Formula & System & Theory & Remark & Energy of the activated complex relative to the reactant in the gas phase [eV] \\
\hline
CH$_3$CH$_2$OH(a) → CH$_3$CHOH(a) + H(a) on Ir(111) precovered with 1.9 hexafluoroacetylacetonato ligands/nm² & 1.61 nm² cell, hfac: hexafluoroacetylacetonate & r2SCAN+rVV10//rev-vdW-DF2 & the same calculation in rev-vdW-DF2 missed its lab check on clean surfaces' barriers; the barrier may be too high, as the path starts above the reactants' lowest state; any barrier to entering the layer is left out & -0.36 \\
reaction Ru(Me-amd)2(CO)2* → Ru(Me-amd)2(CO)* + CO* on Ru(10-15) precovered with 5.9 NH per nm² & 1.69 nm² cell, Me-amd: N,N'-dimethylacetamidinate & r2SCAN+rVV10//rev-vdW-DF2 & the same calculation in rev-vdW-DF2 missed its lab check on clean surfaces' barriers; the layer rearranges into a higher form than its reference, and a lower one may exist; the search may have missed a lower arrangement of the layer; any barrier to entering the layer is left out & -3.23 \\